Simulation summary

When a surface Ta atom (bonded to 5 N, and to Si of the adsorbate; 0.6 Å below the adsorbate-free surface's top heavy atom) beside reacted SiMe3(NHSiMe3) (split into C3H10NSi (on Ta) and C3H9Si (on Ta)) on bare cubic TaN(100), distorted (coverage 0.65 per nm²) is calculated with RPBE ΔSCF on r²SCAN+rVV10 geometries (remark: its lab check passed, but had no case like this; the thin slab distorts; the surface is metastable, as it has a lower form; the slab is probably too thin, so it may be 0.4 eV off; its calibration, in a metal, may not carry over; other products may be lower), the core-level Ta 4f7/2 binding energy (from the Fermi level, calibrated to one measured line) is 23.52 eV.

We ran DFT (r2SCAN) on N on O's site in amorphous In-Ga oxide (In:Ga = 1:1) (at an O site originally bonded to Ga at 1.82 Å, Ga at 2.01 Å, In at 2.16 Å, In at 2.20 Å, Fermi level at the conduction band minimum, against ½N2 and ½O2) (remark: a learned potential made the glass; not checked against measurements, and a related check on crystals missed; a single hole may be bound too weakly; one site in one model) and found that its formation energy (charge 0) is 4.72 eV.

When the reaction Ir(hfac)(CO)2* → Ir(CF3C(O)CC(CF3)O)(CO)2* + H* on Ir(211) (hfac: hexafluoroacetylacetonate) is calculated with r²SCAN+rVV10//rev-vdW-DF2 (remark: the same calculation in rev-vdW-DF2 missed its lab check), the activation barrier from the adsorbed reactant is 1.57 eV and the energy of the transition state relative to the gas-phase reactant is -3.44 eV.

When the fragmentation of adsorbed CH<sub>3</sub>N(CH<sub>2</sub>)CH<sub>3</sub> into N(CH<sub>3</sub>)<sub>2</sub> and CH<sub>2</sub> adspecies on Al-terminated Al<sub>3</sub>Ta(110) is calculated with r²SCAN+rVV10//rev-vdW-DF2 (remark: not checked against measurements), the reaction energy (each species adsorbed separately) is -0.33 eV.